Calculated properties

At the a mean-field microkinetic model on r²SCAN+rVV10//rev-vdW-DF2 (worse than guessing on published processes) level, Mo thermal ALD on Mo(321) with MoCl4 as the precursor and NH3 as the co-reactant (doses: 10 Pa for 2 s then 100 Pa for 10 s, with 5 s purges) (remark: this model missed its lab check; every site acts as a step edge in the model; saturation is unsure, as dense layers rebuild the surface; no growth of Mo, with solid MoN favoured; that may be false, as this functional puts deposition too far uphill) shows a net Mo growth per cycle at 100 °C of 0.00 atoms/nm², a net Mo growth per cycle at 200 °C of 0.00 atoms/nm² and a net Mo growth per cycle at 300 °C of 0.00 atoms/nm².